Task: estimate the HSE06-D3(BJ)//r2SCAN+rVV10 result for the etch step (*Si)GeF3 + HCl(g) → *SiH + GeClF3(g) (HCl breaking the last Ge-Si back bond) on Si(111) with a single hydrogen atom chemisorbed on each first-layer silicon atom (periodic slab with a lateral area of 1.15 nm²) (remark: not checked against measurements).
Answer: adsorption energy before reaction (negative if bound) -0.28 eV, reaction energy (from the separated reactants to the separated products) 0.34 eV, reaction energy (from the separated reactants to the adsorbed products, before desorption) 0.05 eV and desorption energy of the gaseous product 0.29 eV

Q: What does HSE06-D3(BJ)//r2SCAN+rVV10 give for the reaction O-H* + SiH2Cl2 → O-SiH2Cl* + HCl (first ligand exchange) on hydroxylated α-Al2O3(0001), with 15.3 bridging OH per nm² (1.37 nm² cell) (remark: not checked against measurements)?
A: The adsorption energy before reaction (negative if bound) is -0.74 eV, the reaction energy (from the separated reactants to the separated products) is -0.07 eV, the reaction energy (from the separated reactants to the separated products, at the best site found) is -0.52 eV, the reaction energy (from the separated reactants to the adsorbed products, before desorption) is -0.44 eV and the desorption energy of the gaseous product is 0.37 eV.